DFT results

HSE06 predicts that Ba$_2$Cs$_2$PAs (space group P4mm, tetragonal) has a theoretical E$_g$ of 1.69 eV.